At the r2SCAN level, BaP2TeO8 (C2) shows an atomic volume of 14.2 Å3/atom.

According to a calculation of effective masses (r2SCAN on HSE06's structure, without spin-orbit coupling), trigonal Al2Bi2Cs2O7 (P-3m1) has a mh* along the lightest direction of 2.35 m0, a splitting between the top two valence bands at the VBM of 0.01 eV, a smallest splitting between the lowest and next conduction bands near the conduction band minimum of 0.98 eV and a smallest energy separation to the next band among states near the valence band maximum of 0.00 eV.

According to r2SCAN+rVV10, orthorhombic BeLiB2 (Cmcm) has a ρ of 1.93 g/cm3, a signed distance to the hull of all other phases (positive above) of 227 meV/atom, a cohesion energy of 4.49 eV atom⁻¹ and a total density of states (TDOS) at EF of 0.15 per eV per atom.

According to DD-r2SCANH with spin-orbit coupling, tetragonal SnBaLi2S4 (I-42m) has a theoretical bandgap energy of 4.33 eV. In the lab, it shows a band gap of 3.07 eV (tetragonal).